Q: What does a collision-limit estimate on CCSD(T)//PBE0-D3(BJ) give for the gas-phase reaction WCp(CO)2(NO) → WCp(CO)2 + NO (remark: not checked against measurements; a ground state's spin is unsure)?
A: The log10 of an upper bound on the high-pressure rate constant in s⁻¹ (200 °C) is -25.0, the log10 of an upper bound on the high-pressure rate constant in s⁻¹ (300 °C) is -17.2 and the log10 of an upper bound on the high-pressure rate constant in s⁻¹ (400 °C) is -11.7.

Q: What does HISS give for In-Si-O in the amorphous phase, cation composition In:Si = 5:1 (remark: a learned potential made the glass; not checked against measurements; larger cells give narrower gaps)?
A: The computed gap with tail states is 3.33 eV.